Computed values

| Crystal | Space group | System | Theory | Remark | Eigenvalue of A(²⁹Si) closest to zero [MHz] | ²⁹Si A-tensor principal component of second-largest magnitude [MHz] | Largest-magnitude principal component of A(²⁹Si) [MHz] |
|---|---|---|---|---|---|---|---|
| 4H-SiC | P63mc | Be on Si's site next to Ga on Si's site, 4H polytype, charge 0, spin 1/2, on the hexagonal site of Si and the hexagonal site of Si, about C1 symmetry, nucleus: Si with 4 C at 1.86 to 1.90 Å, 1.86 Å from the atom with the most spin | HSE06 | not fully relaxed; probably depends on the cell's size; the isotropic part lacks core polarization | 12.8 | 13.1 | 13.7 |
| β-Si3N4 | P63/m, hexagonal | substitutional selenium on the nitrogen site (Se_N), charge -2, spin 1/2, on the N site with 3 Si at a mean 1.74 Å, about C1 symmetry, nucleus: Si with 4 N at 1.71 to 1.74 Å, 3.02 Å from the atom with the most spin | HSE06 | this charge is never the stable one; the isotropic part lacks core polarization | -57.1 | -57.2 | -66.5 |